formula & system & functional & remark & initial-state ΔBE(O 1s) vs. the O mean in the defect-free film [eV] & initial-state contribution to the O 1s binding energy shift, referenced to the same atom with no defect present [eV] \\
\hline
amorphous InGaZnO$_4$ (a-InGaZnO$_4$) & O atom (bonded to 2 In, 1 Ga and 1 Zn; 2.73 Å from the defect) at interstitial H (charge -1; as a hydroxyl; nearest metals Zn at 2.1 Å, Ga at 2.4 Å, In at 2.5 Å, Zn at 2.6 Å and Zn at 2.7 Å) & r2SCAN meta-GGA & not checked against measurements; a learned potential made the glass; metals trap two of the electrons, and in HSE06 such forms are almost never as stable as charge +1; includes a lasting rearrangement of the glass; without the cell's charged background, about 0.2 eV higher per unit of positive charge; with the core hole its sign may differ & 0.44 & 0.32 \\